Mo3HfN4 [P2/m]
functional: DFT-PBE
volume: 10.5 Å³/atom